DFT results

r²SCAN+rVV10 predicts that ScPSe3S (P-1) has a band centre from the valence band top (filled shells, S 3p) of -2.87 eV. r²SCAN gives Zn$_3$LaP$_3$ (P6$_3$/m) a band centre from the valence band top (filled shells, P 3p) of -2.75 eV. r²SCAN+rVV10 gives AuLaBaTe$_2$S (Cmcm) a band centre from the valence band top (filled shells, S 3p) of -3.13 eV. r²SCAN+rVV10 gives Cs3La2BiSe6 (C2/m) a band centre from the valence band top (filled shells, Bi 6s) of -9.61 eV, an electrons per atom (filled shells, Bi 6p) of 2.2, an electrons per atom (filled shells, Se 4p) of 4.9 and a band centre from the valence band top (filled shells, Se 4p) of -1.06 eV. r²SCAN+rVV10 predicts that Ag$_2$TlLiBr$_6$ (R3) has a band centre from the valence band top (filled shells, Br 4p) of -2.41 eV. r²SCAN+rVV10 gives Al$_2$SbTe$_4$ (P4/nnc) a band centre from the valence band top (filled shells, Te 5s) of -10.75 eV, an electrons per atom (filled shells, Te 5p) of 4.3 and a band centre from the valence band top (filled shells, Te 5p) of -2.33 eV. r²SCAN+U gives Ag2PuCl6 (P42/mnm) a band centre from the valence band top (filled shells, Cl 3p) of -2.69 eV. r²SCAN gives CeLi$_2$NaSb$_2$ (P$\bar{3}$m1) a band centre from the valence band top (filled shells, Sb 5p) of -1.76 eV. r²SCAN+rVV10 predicts that Ac$_2$LiCsS$_4$ (Cmcm) has a band centre from the valence band top (filled shells, S 3p) of -1.08 eV. r²SCAN+rVV10 gives Sb$_4$Te$_3$Se$_3$ (Cm) a band centre from the valence band top (filled shells, Te 5p) of -2.89 eV, an electrons per atom (filled shells, Se 4p) of 4.5 and a band centre from the valence band top (filled shells, Se 4p) of -3.21 eV. r²SCAN+rVV10 predicts that BaGeS3 (P21/c) has a band centre from the valence band top (filled shells, S 3p) of -2.15 eV. r²SCAN+rVV10 predicts that Al$_2$AgRbBr$_8$ (P$\bar{3}$) has a band centre from the valence band top (filled shells, Br 4p) of -2.04 eV. r²SCAN+rVV10 predicts that UBa$_2$Rb$_3$S$_6$ (C2/m) has a band centre from the valence band top (filled shells, U 5f) of -0.79 eV, an electrons per atom (filled shells, S 3p) of 5.0 and a band centre from the valence band top (filled shells, S 3p) of -1.56 eV. r²SCAN+rVV10 gives RuTlNaCl$_6$ (C2) a band centre from the valence band top (filled shells, Cl 3p) of -2.75 eV. r²SCAN+rVV10 gives Ac$_2$Ba$_2$Te$_5$ (Cmce) a band centre from the valence band top (filled shells, Te 5s) of -9.99 eV, an electrons per atom (filled shells, Te 5p) of 4.8 and a band centre from the valence band top (filled shells, Te 5p) of -1.67 eV. r²SCAN+rVV10 gives BiHgEuK (F$\bar{4}$3m) a band centre from the valence band top (filled shells, Hg 5d) of -7.60 eV, an electrons per atom (filled shells, Bi 6s) of 1.7, a band centre from the valence band top (filled shells, Bi 6s) of -10.31 eV, an electrons per atom (filled shells, Bi 6p) of 4.1 and a band centre from the valence band top (filled shells, Bi 6p) of -1.58 eV. r²SCAN+rVV10 predicts that RbLiSb2Cl8 (P-1) has a band centre from the valence band top (filled shells, Cl 3p) of -1.92 eV. r²SCAN+rVV10 gives Tl3Y2NpS6 (C2/m) a band centre from the valence band top (filled shells, Np 5f) of -0.30 eV, an electrons per atom (filled shells, S 3p) of 4.7 and a band centre from the valence band top (filled shells, S 3p) of -2.96 eV. r²SCAN+rVV10 predicts that AgCmSe$_2$ (P$\bar{4}$2$_1$m) has a band centre from the valence band top (filled shells, Se 4p) of -2.57 eV. r²SCAN+U+rVV10 gives WK$_3$Br$_2$Cl$_6$ (C2/m) a band centre from the valence band top (filled shells, Cl 3p) of -2.93 eV. r²SCAN+rVV10 gives Sn$_2$CdMgP$_4$ (I$\bar{4}$) a band centre from the valence band top (filled shells, P 3p) of -2.30 eV. r²SCAN+rVV10 predicts that PaSr$_2$Rb$_3$S$_6$ (C2/m) has a band centre from the valence band top (filled shells, S 3p) of -0.99 eV. r²SCAN+rVV10 gives HgCs$_4$P$_2$S$_8$ (P$\bar{1}$) a band centre from the valence band top (filled shells, S 3p) of -1.85 eV. r²SCAN+rVV10 predicts that HfCuKTe$_2$S (Cmcm) has a band centre from the valence band top (filled shells, Te 5s) of -11.46 eV, an electrons per atom (filled shells, Te 5p) of 4.7, a band centre from the valence band top (filled shells, Te 5p) of -2.93 eV, an electrons per atom (filled shells, S 3p) of 4.9 and a band centre from the valence band top (filled shells, S 3p) of -4.14 eV.